Simulation summary

Formula, Space group, Theory, Result
SrSiTeO6, P312, HSE06, theoretical band gap 5.5 eV
YSiHBrF3, Pm, r²SCAN, ρ_calc 3.44 g/cm³; formation energy with respect to competing phases 89 meV atom⁻¹; atomisation energy per atom 4.80 eV/atom
MgCdZnAs2, P3m1, r2SCAN+rVV10, volume 22 Å³ per atom
HfBi, P4/nmm, r²SCAN, resistivity ρ at 300 K 30 μΩ-cm